With a mean-field microkinetic model on r2SCAN+rVV10//rev-vdW-DF2 (worse than guessing on published processes), we obtain for deposition of iridium on Ir(111) by thermal ALD cycles of Ir(CF3COCHCOCF3)(CO)₂/HCOOH (doses: 10 Pa for 2 s then 100 Pa for 10 s, with 5 s purges, hfac: hexafluoroacetylacetonate) (remark: this model missed its lab check; the model has no sink for the precursor's carbon, so any that stays limits growth; no growth of Ir, with solid C favoured; that may be false, as this functional puts deposition too far uphill) a net Ir growth per cycle (100 °C) of 0.00 atoms/nm².